First-principles data

With DFT (r2SCAN), we obtain for tetragonal Cs4KAg3F12 [I4/mmm] a max. atomic-sphere spin moment ms of 0.86 Bohr magnetons. With hybrid DFT (HSE06), we obtain for monoclinic C2H3Cl3 [P21/c] a computed electronic band gap of 6.60 eV. Calculations on tetragonal SrAcON [P4/mmm] with r²SCAN shifted to the HSE06 gap yield a refractive index in the long-wavelength limit of 2.33, a high-frequency dielectric constant of 5.42, a RI at 589 nm of 2.47, a birefringence in the long-wavelength limit of 0.102, a Δn(589 nm) of 0.391 and a direct absorption onset at α = 1 μm⁻¹ of 1.19 eV. Calculations on tetragonal CuAg4Au4 [I4/mmm] with DFT (r2SCAN) yield a Fermi-level DOS including spin-orbit effects of 0.28 per eV per atom. Calculations on tetragonal TaNiIrZn [I-4m2] with DFT (r2SCAN) yield an ωp of 1.60 eV, a Fermi-surface rms average of vF of 3.20 ×10⁵ m/s, a resistivity–mean free path product (ρλ) of 78.6 ×10⁻¹⁶ Ω m², a lowest free-carrier plasma energy of 1.38 eV, a ħω_p (max) of 1.70 eV and a resistivity × MFP along the best axis of 73.4 ×10⁻¹⁶ Ω m². Calculations on BaCaAuSb [F-43m] with r²SCAN+rVV10 shifted to the HSE06 gap yield a direct-transition absorption coefficient α(589 nm) of 38 per μm and a maximum theoretical PV efficiency for a 0.5-micrometer-thick absorber (direct absorption only) of 17.0 %. Calculations on tetragonal MnPt2Au [P4/mmm] with DFT (r2SCAN) yield an absolute value of the spin moment μS at the Mn site (SOC included) of 4.17 Bohr magnetons and a total spin mag. moment incl. SO coupling of 4.49 μB per formula unit. With DFT (r2SCAN), we obtain for orthorhombic KSr2PuO5 [Immm] a volume per atom of 17.6 Å³ per atom.